DFT-PBEsol predicts that NbPt12Ta3 (Fmm2) has a volume of 15 Å³ per atom.
PET-OMAD-S (machine-learned potential) gives LiAl5S4Se4 (P-42m) a volume of 22 Å³ per atom.
SevenNet-l3i5 (machine-learned potential) gives PPdTi (Pnma) a volume of 15 Å³ per atom.
PET-OMat-S (machine-learned potential) predicts that MgSe3SiTeTl2 (Cm) has a volume of 30 Å³ per atom.